compound  system  functional  remark  result
adsorbed SiH₃N(CH₃)₂ splitting into adsorbed N(CH₃)₂ and adsorbed SiH₃ on the Si-terminated (101̄2) facet of NbSi₂, precovered with 3.9 CH₃O nm⁻²  slab area 1.53 × 10⁻¹⁴ cm² per cell  harmonic transition-state theory on r2SCAN+rVV10//rev-vdW-DF2  the same calculation in rev-vdW-DF2 missed its lab check on clean surfaces' barriers; only an estimate, as no saddle converged; may be too fast, as any rise to the separated fragments isn't counted; further bonds break past the saddle  log10(reaction probability per collision from the gas) at 300 °C, site blocking by the layer ignored 0.0
the reaction SiH2Cl2* → SiHCl2* + H* on Ni/Si-terminated NiSi(111) precovered with 1.9 Me-amd per nm²  1.54 nm² cell, Me-amd: N,N'-dimethylacetamidinate  harmonic transition-state theory on optB88-vdW//rev-vdW-DF2  the same calculation in rev-vdW-DF2 missed its lab check on clean surfaces' barriers; the barrier may be too high, as the path starts above the reactants' lowest state; the layer rearranges into a higher form than its reference, and a lower one may exist; the search may have missed a lower arrangement of the layer; the saddle is mainly another motion than the bond's breaking  log10(reaction probability per collision from the gas) at 300 °C, site blocking by the layer ignored -2.3
the reaction SiH3CH3* → SiH2CH3* + H* on Si-terminated PtSi(011) (axes b < a < c) precovered with 17.7 Pt per nm²  1.58 nm² cell  harmonic transition-state theory on r2SCAN+rVV10//rev-vdW-DF2  the same calculation in rev-vdW-DF2 missed its lab check on clean surfaces' barriers; no saddle was found on the path  log10 γ at 300 °C, γ = reaction probability per gas-surface collision 0.0
CH₃CH₂OH* → CH₂CH₂OH* + H* on Ru(0001) precovered with 1.3 dmpd nm⁻²  1.59 nm² cell, dmpd: 2,4-dimethylpentadienyl  harmonic transition-state theory on optB88-vdW//rev-vdW-DF2  the same calculation in rev-vdW-DF2 missed its lab check on clean surfaces' barriers; any barrier to entering the layer is left out  log10(reaction probability per collision from the gas) at 300 °C, site blocking by the layer ignored -3.6
the reaction WBr5* → WBr4* + Br* on Si-terminated tetragonal WSi2(112) precovered with 7.2 H per nm²  1.24 nm² cell  harmonic transition-state theory on optB88-vdW//rev-vdW-DF2  the same calculation in rev-vdW-DF2 missed its lab check on clean surfaces' barriers; the layer rearranges into a higher form than its reference, and a lower one may exist; any barrier to entering the layer is left out; may be too fast, as any rise to the separated fragments isn't counted  log10(reaction probability per collision from the gas) at 300 °C, site blocking by the layer ignored 0.0
the reaction HCOOH* → HCOO* + H* on Rh(111) precovered with 1.9 (MeCp) per nm²  1.57 nm² cell  harmonic transition-state theory on optB88-vdW//rev-vdW-DF2  the same calculation in rev-vdW-DF2 missed its lab check on clean surfaces' barriers; any barrier to entering the layer is left out  log10(reaction probability per collision from the gas) at 300 °C, site blocking by the layer ignored 0.0
Mo(CH₂CHCHCH₂)₃(ads) → Mo(CH₂CHCHCH₂)₂(CH₂CHCCH₂)(ads) + H(ads) on Mo(110) at a NH precoverage of 9.1 nm⁻²  slab area 1.75 × 10⁻¹⁴ cm² per cell  harmonic transition-state theory on r2SCAN+rVV10//rev-vdW-DF2  the same calculation in rev-vdW-DF2 missed its lab check on clean surfaces' barriers; the layer has a lower arrangement that the search missed; any barrier to entering the layer is left out; may be too fast, as any rise to the separated fragments isn't counted  log10(reaction probability per collision from the gas) at 300 °C, site blocking by the layer ignored 0.0
O loss from MoO₂Br₂* to give MoOBr₂* and O* on the Si-terminated (112) facet of tetragonal-phase MoSi₂ already carrying 6.5 Br adatoms per nm²  slab area 1.24 × 10⁻¹⁴ cm² per cell  harmonic transition-state theory on r2SCAN+rVV10//rev-vdW-DF2  the same calculation in rev-vdW-DF2 missed its lab check on clean surfaces' barriers; the layer has a lower arrangement that the search missed; the saddle has no imaginary mode on a rigid slab; the surface itself rearranges; may be too fast, as any rise to the separated fragments isn't counted  log10(reaction probability per collision from the gas) at 300 °C, site blocking by the layer ignored 0.0
reaction Cu(dmap)2* → Cu(CH3N(CH3)CH2CH(CH2)O)(dmap)* + H* on Al-terminated θ-CuAl2(001) precovered with 16.4 H per nm²  1.83 nm² cell, dmap: 1-dimethylamino-2-propoxide  harmonic transition-state theory on RPBE//rev-vdW-DF2  the barrier may be far too high, as the path may not begin at the reactant's lowest pose; the surface itself rearranges; the layer rearranges into a higher form than its reference, and a lower one may exist; may include a further rebuilding of the surface; may be too fast, as any rise to the separated fragments isn't counted  log10(reaction probability per collision from the gas) at 300 °C, site blocking by the layer ignored -29.7
reaction ScCp2Cl* → Sc(cyclo[CCHCHCHCH])CpCl* + H* on Al/Sc-terminated Al3Sc(111) precovered with 3.4 CH3CH(CH2)CH3 per nm²  slab area 2.03 × 10⁻¹⁴ cm² per cell  harmonic transition-state theory on RPBE//rev-vdW-DF2  may be too fast, as any rise to the separated fragments isn't counted  log10(reaction probability per collision from the gas) at 300 °C, site blocking by the layer ignored -39.3
AlCl₃* dissociation to AlCl₂* and Cl* on the Al/Ni-terminated NiAl(110) surface at a preadsorbed PF₃ coverage of 3.2 nm⁻²  slab area 0.94 × 10⁻¹⁴ cm² per cell  harmonic transition-state theory on RPBE//rev-vdW-DF2  may be too fast, as any rise to the separated fragments isn't counted  log10(reaction probability per collision from the gas) at 300 °C, site blocking by the layer ignored -9.8
decomposition of SiH₃Cl* to SiH₂Cl* + H* over silicon-terminated TaSi₂(101̄2) with preadsorbed chlorine (9.2 atoms/nm²)  slab area 1.53 × 10⁻¹⁴ cm² per cell  harmonic transition-state theory on rev-vdW-DF2  this method missed its lab check on clean surfaces' barriers; the layer has a lower arrangement that the search missed; the barrier may be too high, as the path starts above the reactants' lowest state; the surface itself rearranges; counts from the reactant's rearranged layer; the top may be too high, as its layer is in a higher form than the reactant's; may include a further rebuilding of the surface; the layer is metastable  log10(reaction probability per collision from the gas) at 300 °C, site blocking by the layer ignored -15.2
Ru(CO)₅* → Ru(CO)₄* + CO* on Ru-precovered, Al-terminated RuAl(100) (22.3 Ru/nm²)  slab area 1.61 × 10⁻¹⁴ cm² per cell  harmonic transition-state theory on optB88-vdW//rev-vdW-DF2  the same calculation in rev-vdW-DF2 missed its lab check on clean surfaces' barriers; the program warned about an electronic state; the search may have missed a lower arrangement of the layer; no saddle was found on the path; may be too fast, as any rise to the separated fragments isn't counted  log10 γ at 300 °C, γ = reaction probability per gas-surface collision 0.0
reaction RhCl(CO)₂* → Rh(CO)₂* + Cl* on Si-terminated MnP-type RhSi(011) (axes b < a < c) precovered with 12.6 H per nm²  slab area 1.58 × 10⁻¹⁴ cm² per cell  harmonic transition-state theory on r2SCAN+rVV10//rev-vdW-DF2  the same calculation in rev-vdW-DF2 missed its lab check on clean surfaces' barriers; the layer rearranges into a higher form than its reference, and a lower one may exist; may be too fast, as any rise to the separated fragments isn't counted  log10(reaction probability per collision from the gas) at 300 °C, site blocking by the layer ignored 0.0
SiH₃CH₃* → CH₃* + SiH₃* on I-precovered, Si-terminated Mo₃Si(110) (5.9 I/nm²)  slab area 1.35 × 10⁻¹⁴ cm² per cell  harmonic transition-state theory on RPBE//rev-vdW-DF2  the layer rearranges into a higher form than its reference, and a lower one may exist  log10(reaction probability per collision from the gas) at 300 °C, site blocking by the layer ignored -28.0
IrCl₃* → IrCl₂* + Cl* on Ir(111) precovered with 15.5 Zn/nm²  slab area 1.03 × 10⁻¹⁴ cm² per cell  harmonic transition-state theory on r2SCAN+rVV10//rev-vdW-DF2  the same calculation in rev-vdW-DF2 missed its lab check on clean surfaces' barriers; may be too fast, as any rise to the separated fragments isn't counted  log10 γ at 300 °C, γ = reaction probability per gas-surface collision 0.0